Q: What does r²SCAN give for InMnPd6 (P4/mmm) (remark: metallic, and in good metals electrons carry most of the heat)?
A: The bulk-to-shear modulus ratio is 3.46, the speed of sound (longitudinal) is 4.53 km/s, the transverse sound velocity is 2.07 km/s, the average sound velocity is 2.33 km/s, the ΘD is 279 K and the amorphous limit of the lattice thermal conductivity is 0.78 W/(m·K).

Task: estimate the r²SCAN result for Ba4O10Ti3 (Fmm2).
Answer: bulk-to-shear modulus ratio 1.88, speed of sound (longitudinal) 5.50 km/s, transverse sound velocity 3.07 km/s, average sound velocity 3.41 km/s, ΘD 422 K and amorphous limit of the lattice thermal conductivity 1.1 W/(m·K)

Q: What does r²SCAN give for La3Sn4Sr3 (Amm2) (remark: metallic, and in good metals electrons carry most of the heat)?
A: The bulk-to-shear modulus ratio is 1.45, the speed of sound (longitudinal) is 3.85 km/s, the transverse sound velocity is 2.31 km/s, the average sound velocity is 2.55 km/s, the ΘD is 232 K and the amorphous limit of the lattice thermal conductivity is 0.44 W/(m·K).

Q: What does r²SCAN give for RhSn2Ti6 (P-62m) (remark: metallic, and in good metals electrons carry most of the heat)?
A: The bulk-to-shear modulus ratio is 2.18, the speed of sound (longitudinal) is 5.65 km/s, the transverse sound velocity is 3.01 km/s, the average sound velocity is 3.37 km/s, the ΘD is 383 K and the amorphous limit of the lattice thermal conductivity is 0.95 W/(m·K).